Mg$_{3}$La/6H-SiC(000$\bar{1}$) by r²SCAN -> interfacial energy σ 1.06 J m-2